{"compound": "magnesium tin nitride", "space_group": "P-6m2, #187", "system": "C_N (next to 3 Mg and 2 Sn), 1-in-16 replacement", "method": "revPBE", "remark": "doubtful", "density of states N(E) averaged over approximately EF ± 0.4 eV [states/eV per atom]": 0.178}
{"compound": "(010) Co2Fe3 surface", "space_group": "Fmmm, #69", "system": "t_film = 5.9 Å", "method": "r²SCAN", "computed bandgap energy [eV]": 0.0}
{"compound": "GeMg2O6Si", "space_group": "R3, #146", "system": "O_i⁰, periodic cell with 40 atoms", "method": "PBE", "computed largest gap near EF [eV]": 3.798, "computed E_LUMO − E_HOMO [eV]": 3.798}
{"compound": "(100) ReTa surface", "space_group": "Cmmm, #65", "system": "t_film = 6.3 Å", "method": "PET-OMat-S (machine-learned potential)", "surface energy σ [J/m^2]": 3.3}
{"compound": "CaClF", "space_group": "P6_3/mmc, #194", "method": "r²SCAN", "unit cell dimension a [Å]": 3.893, "length of lattice vector c [Å]": 8.260, "D_calc [g cm⁻³]": 2.897, "mean nearest-neighbour distance [Å]": 2.516, "minimum nearest-neighbour distance [Å]": 2.247}
{"compound": "Mg2CdCuZn4O8", "space_group": "Pm", "method": "SevenNet-0 (machine-learned potential)", "atomic volume [A^3/atom]": 13}
{"compound": "ordered Sn0.25Ge1.75C", "space_group": "P3m1, #156", "system": "P_C (site 3 of 4), P doping level: 8.33%", "method": "PBE", "density of states N(E) averaged over approximately EF ± 0.4 eV [states/eV per atom]": 0.152}
{"compound": "TiTaNb2N4", "space_group": "P3m1", "system": "neutral Ti vacancy, under +1.5% of biaxial strain in the (0001) plane, 32-atom cell, from the pure elements", "method": "PBEsol", "defect formation enthalpy ΔHf [eV]": 3.2}
{"compound": "Cs2SnBrClI4", "space_group": "I4mm", "system": "neutral Sn interstitial, 36-atom cell", "method": "r²SCAN", "maximum host-atom displacement [Å]": 0.369}
{"compound": "zincblende tin carbide", "space_group": "F-43m, #216", "method": "rSCAN", "computed lowest direct bandgap [eV]": 1.003}
{"compound": "NbWMo2S8", "space_group": "P1", "system": "Bi substituting for S (site 6 of 8), 1 in 16", "method": "vdW-DF-C09", "remark": "doubtful: the average over energy may be far from the value at the Fermi level itself, and can even change the other way", "density of states N(E) averaged over approximately EF ± 0.4 eV [states/eV per atom]": 0.247}
{"compound": "γ-Ge3N4", "space_group": "Fd-3m", "system": "neutral Ge vacancy (4-fold site), 28-atom cell", "method": "PBE+D3", "computed largest gap near EF [eV]": 1.456, "computed E_LUMO − E_HOMO [eV]": 0.344}
{"compound": "1T-HfSe2", "space_group": "P-3m1", "method": "CHGNet 0.3.0+D3(BJ) (machine-learned potential)", "atomic volume [A^3/atom]": 24}
{"compound": "AlGaNP", "space_group": "P222_1, #17", "method": "PBE", "Voigt–Reuss–Hill shear modulus [GPa]": 64.19, "polycrystalline Young's modulus (Hill) [GPa]": 161.6, "maximum phonon frequency at Γ (simulation cell) [cm^-1]": 534.8, "polycrystalline Poisson's ratio ν (Hill average)": 0.259, "HV (empirical estimate) [GPa]": 9.693, "longitudinal sound velocity vl (polycrystalline) [km s⁻¹]": 7.216}
{"compound": "Hf2ZrC3", "space_group": "Immm", "system": "(001) surface, 14.9 Å film", "method": "PBE", "mean nearest-neighbour distance [Å]": 2.277, "extent of the slab's atomic coordinates along the surface normal [Å]": 13.13, "minimum nearest-neighbour distance [Å]": 2.181}
{"compound": "(11-20) ordered PbSe0.5Te0.5 surface", "space_group": "R-3m, #166", "system": "t_film = 4.4 Å", "method": "LDA", "ionization potential (IP) [eV]": 4.9}
{"compound": "quartz (silicon dioxide)", "space_group": "P3_221, #154", "system": "(0001) surface, t_film = 7.3 Å", "method": "PBE", "EA [eV]": 5.0, "measured": "SiO2 (amorphous): electron affinity = 0.9 eV (300 K, approximate)"}
{"compound": "ordered In0.5Ga0.5Te", "system": "sheet", "method": "HSE03", "ionization potential (IP) [eV]": 5.7}
{"compound": "(100) t-zirconium dioxide surface", "system": "t_film = 5.4 Å", "method": "revTPSS", "remark": "doubtful: it includes the strain energy of another functional's geometry", "surface energy σ [J/m^2]": 1.7, "measured": "ZrO2 (tetragonal, P42/nmc): mean surface energy = 0.9 J/m² (nanostructure, surface enthalpy, nanocrystalline samples, area from XRD crystallite size, oxide melt solution calorimetry)"}
{"compound": "Br3Cs2I3Mg2", "space_group": "P-6m2, #187", "system": "V_Mg⁰, periodic cell with 30 atoms", "method": "PBE0", "computed largest gap near EF [eV]": 4.081, "computed E_LUMO − E_HOMO [eV]": 1.266, "net spin magnetization integrated over the cell [Bohr magnetons]": 2, "largest atomic spin magnetic moment [Bohr magnetons]": 0.314}
{"compound": "(010) FeMoP surface", "space_group": "Pnma, #62", "system": "t_film = 5.5 Å", "method": "PBE", "remark": "doubtful", "density of states N(E) averaged over approximately EF ± 0.2 eV [states/eV per atom]": 1.234}
{"compound": "(100) Al2B3N5 surface", "space_group": "C2, #5", "system": "t_film = 9.4 Å", "method": "PBEsol", "ionization potential (IP) [eV]": 5.7}
{"compound": "Al4TeSeO2", "system": "sheet", "method": "r²SCAN", "mean nearest-neighbour distance [Å]": 2.017, "vertical distance between the top and bottom atoms [Å]": 5.504, "unit cell dimension a [Å]": 3.454, "cell parameter along the b axis [Å]": 5.642, "average bond length from O to its 3 closest atoms [Å]": 1.887}
{"compound": "(110) half-Heusler CuMgSn surface", "system": "t_film = 8.7 Å", "method": "LDA", "remark": "doubtful", "density of states N(E) averaged over approximately EF ± 0.2 eV [states/eV per atom]": 0.553}